Computed values

| Formula | System | Functional | Remark | Result |
|---|---|---|---|---|
| GaN | silicon-for-nitrogen substitution (Si$_\text{N}$), charge 0, spin 1/2, about C1 symmetry, nucleus: Ga with 3 N at 1.93 to 1.96 Å and 1 Si at 2.23 Å, 2.23 Å from the atom with the most spin | PBEsol on HSE06 geometries | - | quadrupole coupling eQVzz/h of ⁶⁹Ga 12.3 MHz; net spin on the atom (in its Voronoi cell) 0.037 electrons |
| m-O$_{2}$Zr | technetium-for-zirconium substitution (Tc$_\text{Zr}$), in its lowest form at each charge | HSE06 | not checked against measurements | transition level above valence band (+1/0) 1.97 eV; pressure coefficient of the transition level's height above the valence band (+1/0) 27 meV/GPa; pressure coefficient of the transition level's depth below the conduction band (+1/0) -30 meV/GPa |
| F-terminated m-HfO$_{2}$(-111) (18.3 F nm⁻²) | ligand transfer F* + BCl3 → Cl* + BFCl2, which hands Cl to a top Hf atom (originally bonded to 5 F and 3 O; already with 2 Cl in place of as many F; already 2.8 Å from its original site), 1.31 nm² cell | ωB97M-V//r2SCAN+rVV10 | not checked against measurements; the starting surface has a lower form; the surface is metastable, as it has a lower form | adsorption energy before reaction (negative if bound) -0.97 eV; reaction energy (from the separated reactants to the separated products, in the surface's lowest form found) -0.46 eV |
| Cu cluster with 3 atoms on W(110) | unreacted with the surface | r2SCAN+rVV10 | this method missed its lab check | energy of the heaped or upright form less the flat-lying form 1.73 eV |
| gaseous SbS2 | name: antimony disulfide | ωB97M-V//ωB97X-D3(BJ) | not checked against measurements; spin-contaminated | vertical ionization energy 9.10 eV |
| rutile TiO$_{2}$ | (111) film strained 25% of the way to the lattice of RhO2, space group C2/m | r2SCAN+rVV10 | not checked against measurements; its symmetry isn't settled | share of O in the valence band edge 0.97; share of Ti in the conduction band edge 0.97 |
| ZnCl$_{2}$/Rh(111) | - | optB88-vdW//rev-vdW-DF2 | the same calculation in rev-vdW-DF2 missed its lab check on binding energies; some starts fell apart, so it may be short-lived | harmonic free energy of adsorption at 10 Pa (200 °C) -0.75 eV; harmonic free energy of adsorption at 10 Pa (300 °C) -0.52 eV; harmonic free energy of adsorption at 10 Pa (400 °C) -0.29 eV |
| an isolated pair of neutral He and Ga atoms | lowest electronic state found, classical scattering by the repulsive part of the potential, by centre-of-mass energy | scalar-relativistic LDA | not checked against measurements | momentum-transfer cross section (at 100 eV) 1.29 Å²; momentum-transfer cross section (at 300 eV) 0.608 Å²; momentum-transfer cross section (at 1000 eV) 0.234 Å²; momentum-transfer cross section (at 3000 eV) 0.0851 Å² |
| reaction MoF6(g) + 7 SiHCl3(g) → MoSi2(s) + 7/2 SiCl4(g) + 3/2 SiF4(g) + 7 HCl(g) | - | r2SCAN+rVV10//rev-vdW-DF2 | this method missed its lab check, putting depositions too far uphill | electronic reaction energy -2.48 eV; reaction free energy with each gas at 1 bar (200 °C) -4.61 eV; reaction free energy with each gas at 1 bar (300 °C) -5.03 eV; reaction free energy with each gas at 1 bar (400 °C) -5.44 eV |
| H at the asymmetric grain boundary (Σ75, 52.2°, (3 -4 0)/(2 -11 10)) in face-centered cubic Ir | lowest arrangement found, 3.61 solute atoms per nm² | r²SCAN | not checked against measurements | segregation energy from its most stable site in bulk Ir (negative if bound) (mean per solute atom) -0.93 eV |
| isolated Ag atom on a suspended pristine GaSe monolayer | - | RPBE on r2SCAN+rVV10 geometries | not checked against measurements | barrier to pass through the sheet from where it lands 1.68 eV |
| free pair of neutral calcium and gallium atoms | lowest electronic state found, head-on collision, by centre-of-mass energy | scalar-relativistic LDA | not checked against measurements | distance of closest approach (at 1 eV) 2.062 Å; distance of closest approach (at 3 eV) 1.873 Å; distance of closest approach (at 10 eV) 1.572 Å; distance of closest approach (at 30 eV) 1.282 Å; distance of closest approach (at 100 eV) 0.989 Å; distance of closest approach (at 300 eV) 0.734 Å |
| polar orthorhombic (Pca21) Hf0.5Zr0.5O2 with La on 12.5% of the cation sites and W on 6.25% of the cation sites | stress-free, one quasi-random Hf13Zr13La4W2O64 cell, single domain, axis 1 the long one and 3 along the polarization as counted from fluorite | LDA | not checked against measurements | piezoelectric constant d33 -6.6 pm/V; piezoelectric constant d31 0.4 pm/V; piezoelectric constant d32 1.8 pm/V; piezoelectric constant d15 0.2 pm/V; piezoelectric constant d24 20.3 pm/V; piezoelectric constant d33,f of a clamped film (along c) -5.74 pm/V |
| bare Mo(110) | C atom (bonded to H, O and 2 C) of intact adsorbed AlMe2(OiPr), coverage 0.89 per nm² | r2SCAN ΔSCF on r2SCAN+rVV10 geometries | not checked against measurements; at best metastable, as a reacted form is lower | core-level C 1s binding-energy shift (relative to C bonded to H, O and 2 C in gaseous AlMe2(OiPr), after adding the adsorbate-free surface's work function) -0.92 eV; initial-state part of the C 1s shift (relative to C bonded to H, O and 2 C in gaseous AlMe2(OiPr), after adding the adsorbate-free surface's work function) 1.65 eV; final-state (screening) part of the C 1s shift (relative to C bonded to H, O and 2 C in gaseous AlMe2(OiPr), after adding the adsorbate-free surface's work function) -2.57 eV |
| R-type BN bilayer whose stacking order changes from Ab Bc to Ab Ca as one layer slides over the other | under a vertical pressure of 1 GPa, sites lettered from the bottom, anions in capitals | optB86b-vdW | the same calculation in r2SCAN+rVV10 missed its lab check; sensitive to the choice of valence shells | width of a shear domain wall (Frenkel-Kontorova model) 5.95 nm |
| gaseous tris(acetylacetonato)cobalt (Co(acac)3) | C atom (bonded to O and 2 C; one of 6 alike), isolated molecule | RPBE ΔSCF on r2SCAN+rVV10 geometries | - | core-level C 1s binding energy (from the vacuum level, calibrated to one measured line) 291.41 eV; core-level C 1s binding-energy shift (relative to C bonded to 4 H in gaseous CH4) 0.57 eV |